Simulation summary

ordered MoS1.5Te0.5 [#10], freestanding sheet, 3-layer slab; LDA (remark: doubtful); electron affinity (EA) 4.96 eV
(11-20) LaAuO surface [#166], 8.1 Å thick; r²SCAN; electron affinity (EA) 2.64 eV
Ag2SiSe3 [Cmc21], (100) surface, 6.0 Å film; HSE06; electron affinity (EA) 3.56 eV
CdBr2 [#166], freestanding sheet, 3-layer slab; LDA; electron affinity (EA) 4.01 eV